At the r2SCAN+U+rVV10 shifted to the HSE06 gap level, CrOBr (Pmmn, no. 59) shows a photon energy at which the direct absorption coefficient reaches 1 μm⁻¹ of 3.03 eV, a calculated absorption onset energy minus bandgap of 0.26 eV, a photon energy at which the direct absorption coefficient reaches 10 μm⁻¹ of 3.70 eV, an absorption coefficient at 589 nm from direct transitions of 0.00 per μm and a photovoltaic efficiency limit of a 0.5 μm film from direct optical transitions of 3.7 %.